cubic Be13 Eu1 (space group Fm3̄c) was studied in DFT (r2SCAN), where its C11 equals 285 GPa, its C12 equals 11.6 GPa and its C44 equals 119 GPa.

triclinic C₂₈H₃₈Br₂Cu₂N₂P₂PtS₂ (space group P1̄) was studied in r²SCAN+rVV10, where its C45 equals 2.2 GPa, its C46 equals -1.9 GPa and its C56 equals -1.9 GPa.